[ωB97X-D3(BJ)] gaseous CrCl3, name: chromium trichloride: r(Cr-Cl) (center to ligand) = 2.119 Å, ∠Cl–Cr–Cl = 119 degrees
[ωB97X-D3(BJ)] gaseous CrCl, name: chromium monochloride: distance between Cr and Cl = 2.216 Å